Simulation summary

compound, space group, observed, theory, remark, ΔE_f [eV per atom]
TiPtSe4, P21/m, -, rev-vdW-DF2, -, -0.73
Mo₂NbSe₄, "C2/m, #12", -, r²SCAN, doubtful: it includes the strain energy of another functional's geometry, -0.58
MnFePt6, P4/mmm, -, GGA-PBE, -, -0.28
B₂Ir₅MnPr₂, "P4/mbm, #127", -, GGA-PBE, -, -0.42
Mo2SeTe3, P-6m2, -, rev-vdW-DF2, -, -0.34
GaS, "R3̄m, #166", GaS (P63/mmc): formation enthalpy -196 kJ/mol, PBE+D3(BJ), -, -0.73
As₂Nb₅P₄Ta, "Imm2, #44", -, SevenNet-0 (machine-learned potential), -, -0.83
GeN₂Zn, "R3m, #160", -, GGA-PBE, doubtful: it includes the strain energy of another functional's geometry, -0.12